- Si(100)-(2×1) surface with every surface dimer terminated by one H per atom, etch step (*Si)2(*SiH)SiH + Br2(g) → (*Si)2(*SiH)SiBr + HBr(g) (Br2 replacing H), 1.18 nm² supercell: RPBE//r²SCAN+rVV10 (remark: r2SCAN+rVV10 missed its lab check on barriers; a lower path may exist; a spin crossing wasn't calculated; a structure isn't fully relaxed; its electronic state is in doubt; other bonds change too; the saddle covers only part of the step) activation energy from an intermediate 1.41 eV, transition-state energy relative to the separated reactants 1.26 eV, backward barrier from the adsorbed product state 2.87 eV